Ta4Rh2N (space group Fd-3m) | r²SCAN | modulus of the Rh atomic spin moment with SO coupling 0.21 μB | net spin moment μS from a spin-orbit calculation 1.23 μB per formula unit
CsTlCo2Br6 (space group C2/c) | r²SCAN+U+rVV10 | modulus of the Co atomic spin moment with SO coupling 2.58 μB
Tl3InPu2Te6 (space group C2/m) | r²SCAN+rVV10 | modulus of the Pu atomic spin moment with SO coupling 4.79 μB
Rb2Bi2PaS6 (space group C2/m) | r²SCAN+rVV10 | modulus of the Pa atomic spin moment with SO coupling 0.81 μB | net spin moment μS from a spin-orbit calculation 0.90 μB per formula unit
Rb3Sr2US6 (space group C2/m) | r²SCAN+rVV10 | modulus of the U atomic spin moment with SO coupling 1.10 μB | net spin moment μS from a spin-orbit calculation 0.93 μB per formula unit
Ta3VB8 (space group P6/mmm) | r²SCAN | modulus of the V atomic spin moment with SO coupling 0.37 μB
PdSbO4 (space group Cmmm) | r²SCAN | modulus of the Pd atomic spin moment with SO coupling 0.48 μB
Ta2VO6 (space group P-31m) | r²SCAN+U | modulus of the V atomic spin moment with SO coupling 2.31 μB